Computed values

DFT (PBEsol) predicts that a 2D sheet of In8Te2Se5S (-3% in-plane uniaxial strain perpendicular to the shortest lattice vector) has an electron affinity of 4.20 eV.

PBE+D3(BJ) predicts that a 2D sheet of mercury dibromide (HgBr2) has an electron affinity of 4.40 eV.

DFT (PBEsol) predicts that a 2D sheet of SnSiS2Se2 (keeping the SnGeS2Se2 lattice) (remark: doubtful) has an electron affinity of 6.06 eV.

revPBE predicts that a sheet of ZrSe2 has an electron affinity of 5.02 eV.

DFT (PBE) predicts that a sheet of GeSSe (remark: doubtful) has an electron affinity of 5.92 eV.

DFT (PBEsol) predicts that a 2D sheet of Sn2BiPCl2 (remark: doubtful) has an electron affinity of 4.17 eV.

DFT-LDA gives a 2D sheet of SnSSe (remark: doubtful) an electron affinity of 5.58 eV.

MS2 gives a 2D sheet of InGaSSe (+0.5% equibiaxial in-plane strain) (remark: doubtful) an electron affinity of 4.32 eV.

HSE06@PBE gives a 2D sheet of tungsten(IV) telluride (WTe2) an electron affinity of 3.10 eV.

optB88-vdW predicts that a 2D sheet of tungsten(IV) selenide (WSe2) has an electron affinity of 3.75 eV.

DFT (PBEsol) predicts that a 2D sheet of GeSnSSe3 (remark: doubtful) has an electron affinity of 5.46 eV.

HSE06 hybrid DFT gives a 2D sheet of CrMoO6 (-0.5% equibiaxial in-plane strain) (remark: doubtful) an electron affinity of 7.32 eV.

DFT (PBEsol) predicts that a 2D sheet of YNbN2Br2 (remark: doubtful) has an electron affinity of 5.87 eV.

HSE06@PBE predicts that a 2D sheet of MoSeTe (+2.4% in-plane uniaxial strain perpendicular to the shortest lattice vector) has an electron affinity of 3.63 eV.

HSE06@PBE gives a 2D sheet of sodium hexachloroniobate(V) (NaNbCl6) (-3% equibiaxial in-plane strain) an electron affinity of 4.59 eV.

DFT-LDA predicts that a 2D sheet of MgSn2O3 (uniaxially strained by +4% along a shortest lattice vector, transverse dimensions unchanged) has an electron affinity of 2.77 eV.

DFT (PBEsol) predicts that a 2D sheet of hafnium(IV) sulfide (HfS2) (uniaxially strained by +2% along a shortest lattice vector) has an electron affinity of 5.15 eV.

MS2 predicts that a 2D sheet of HfZrO3Te (uniaxially strained by +1% along a shortest lattice vector) (remark: doubtful) has an electron affinity of 4.16 eV.

DFT-LDA predicts that a 2D sheet of ScSbSe2Te (remark: doubtful) has an electron affinity of 3.99 eV.

r2SCAN+D4 gives a 2D sheet of BiSbSe3 (remark: doubtful) an electron affinity of 4.97 eV.

r2SCAN+rVV10 gives a sheet of SnGeSe2 (+1.5% biaxial strain in its plane) an electron affinity of 3.89 eV.

WC predicts that a sheet of Hf3ZrSe8 has an electron affinity of 5.14 eV.

DFT (PBE) predicts that a 2D sheet of tin(II) oxide (SnO) has an electron affinity of 2.34 eV.

HSE06 hybrid DFT predicts that a sheet of Si3H (-2% biaxial strain in its plane) has an electron affinity of 3.32 eV.

DFT (PBE) gives a sheet of ZrSeS (on the lattice of SnSeS) an electron affinity of 5.12 eV.

rSCAN gives a 2D sheet of BiSbTe3 (+0.75% equibiaxial in-plane strain) an electron affinity of 4.40 eV.

HSE06@PBE predicts that a 2D sheet of W2Mo2Se3STe4 (+1.5% equibiaxial in-plane strain) (remark: doubtful) has an electron affinity of 4.10 eV.

revTPSS predicts that a sheet of GeSe (+3% uniaxial strain along a shortest lattice vector, other dimensions held) has an electron affinity of 3.52 eV.

DFT (PBEsol) gives a 2D sheet of HfSn2S5Se (+2.4% equibiaxial in-plane strain) an electron affinity of 5.69 eV.

HSE06 hybrid DFT predicts that a 2D sheet of ordered GaSe0.5S0.5 (remark: doubtful) has an electron affinity of 3.55 eV.

PBE+D3 gives a 2D sheet of ordered InSe0.5S0.5 (uniaxially strained by +4.8% along a shortest lattice vector, transverse dimensions unchanged) (remark: doubtful) an electron affinity of 4.88 eV.

DFT (PBE) predicts that a 2D sheet of hafnium(IV) selenide (HfSe2) has an electron affinity of 4.94 eV.